Computed values

Task: estimate the r²SCAN result for Al3SiCN3(11-20) (P3m1).
Answer: surface energy 2.6 J/m²

Task: estimate the RPBE result for Mn2Fe4Ga2H(112) (P4/mmm) (remark: on (112), next to Mn, at a higher saddle than the lowest, with the bond at 1.31 Å).
Answer: transition-state energy for splitting CO2 in RPBE 0.36 eV

Task: estimate the r²SCAN result for CuPt5Se8 (F-43m).
Answer: volume 21 Å³ per atom

Q: What does PBE0 give for Ag7ZnAu8F32 (I422)?
A: The volume is 15 Å³ per atom.

Task: estimate the r²SCAN result for Hg8Bi (I4/mmm).
Answer: density 12.60 g/cm³, cohesive energy 0.61 eV/atom and states at Fermi level 0.35 per eV per atom

Q: What does r²SCAN give for La4AgTe3(111) (P2/c)?
A: The surface energy is 0.7 J/m².

Q: What does r²SCAN give for Ba8Zn7Pd(CO3)8F16 (P-6) (spin-paired calculation)?
A: The formation energy is -2.5 eV per atom.

Q: What does r²SCAN give for Cu2Cd2In (P-3m1)?
A: The density is 8.48 g/cm³, the energy above competing phases is 22 meV/atom, the cohesive energy is 2.48 eV/atom and the states at Fermi level is 0.24 per eV per atom.

Q: What does r²SCAN give for LaSb3Se6(201) (P21/m)?
A: The surface energy is 0.2 J/m².

Q: What does r²SCAN+rVV10 give for Y3Zn2Al (P-3m1)?
A: The bulk modulus is 68 GPa.

Task: estimate the r²SCAN result for ScZrSb (I4/mmm).
Answer: magnetic moment 0.0 μB per atom

Task: estimate the HSE06 with spin-orbit coupling result for CdBe4Te5 (I-4).
Answer: overall share of the valence edge's spins on one axis in HSE06 53 %, spin splitting at the conduction edge in HSE06 0.000 meV, linear coefficient of the conduction edge's spin splitting in HSE06 0.02 eV Å, share of Rashba's pattern in the conduction edge's spins in HSE06 0.00 %, valley splitting of the valence edge in HSE06 0.000 meV and excess of the least direct gap over the band gap with spin-orbit coupling in HSE06 0.82 eV